D03 Cu3Al
functional: r2SCAN, from the optical spectrum
ħω_p (Drude): 9.29 eV

tetragonal Mn4FeAl5Si5 (I4mm)
functional: r²SCAN
heat of formation: -0.3 eV/atom

triclinic In2Te4S (P-1), temperature: 300, bands: hse06, carriers: electrons, doping: 19
functional: perturbation theory (r2SCAN)
ε_inf specified in the AMSET settings: 11.1

(01-14) trigonal NaLa2BiSeS surface (P-3m1)
functional: r2SCAN+rVV10
surface formation energy: 0.6 J/m^2

orthorhombic Ba11InSb2As7 (Iba2)
functional: r2SCAN+rVV10
average volume per atom: 35 Å3/atom

monoclinic Cu2OF2 (C2/c)
functional: HSE
largest site-resolved magnetic moment: 0.75 μB
magnetisation μ0M: 0.00 T
ferromagnetic stabilization energy relative to the lowest competing magnetic order: -22 meV per magnetic atom

orthorhombic ErSCl (Pmmn)
functional: HSE
remark: 4f levels left out
calculated energy band gap: 3.9 eV

triclinic ordered Mg0.75Cd0.25Sb2 (P1)
functional: strained cells' stresses (r2SCAN+rVV10)
AMSET input longitudinal modulus: 55 GPa

CuZn4O5 (I-4)
functional: r2SCAN+U
remark: the magnetic order is undecided
net magnetization: 0.1 μB per atom

tetragonal CuCdAuSiTe4 (I-4), temperature: 300
functional: Boltzmann equation in r2SCAN+rVV10
direction-averaged lattice contribution to the thermal conductivity at 300 K from Boltzmann transport theory at the r2SCAN level: 0.68 W/(m K)
r2SCAN BTE phonon thermal conductivity κph in the direction of poorest heat conduction at 300 K: 0.64 W/(m K)
lattice thermal conductivity anisotropy ratio κ_max/κ_min at 300 K (BTE, r2SCAN): 1.09
average relative linewidth ⟨Γ/ω⟩ at 300 K from the r2SCAN phonon Boltzmann equation: 5.44 %
relative coherence contribution to the lattice thermal conductivity at 300 K (BTE, r2SCAN): 15.75 %

monoclinic K2Cu2(SeO3)3 (P2_1/c)
functional: r2SCAN+U
bulk elastic modulus: 55 GPa

(0 1 2) orthorhombic ordered Bi2Se1.5S1.5 surface (Pmc2_1)
functional: r2SCAN+rVV10
surface formation energy: 0.4 J/m^2